formula  space group  system  theory  remark  result
bare Pt(111)  -  surface Pt atom (bonded to 9 Pt, and to As of the adsorbate; 0.1 Å above the adsorbate-free surface's top heavy atom; one of 2 alike) beside reacted AsH3 (split into As (on Pt) and 3 × H (on Pt)), coverage 0.94 per nm²  r²SCAN on r²SCAN+rVV10 geometries  other products may be lower  Bader charge of Pt (ground state) -0.15 e; Bader charge of Pt (with the core hole, counting its charge) -0.08 e; range of the initial-state Pt 4f7/2 shifts over the like atoms (highest less lowest) 0.08 eV
TaN (tantalum mononitride)  P6̄m2  Pt_N defect  r²SCAN  -  Bader charge of Pt -1.22 e; magnetic moment of Pt 0 μB; relaxation volume 18.0 Å³; shortest Pt-Ta distance 2.41 Å; shortest Pt-N distance 2.96 Å